Computed values

According to DD-PBE0, interstitial H at the (011) twin boundary in monoclinic HfO2 (charge state +1, one solute atom per 1.13 nm²) (remark: not checked against measurements; no finite-size charge correction; the two grains differ in potential) has an E_seg at the most stable site, relative to a bulk HfO2 interstitial site (negative = bound) of -0.37 eV.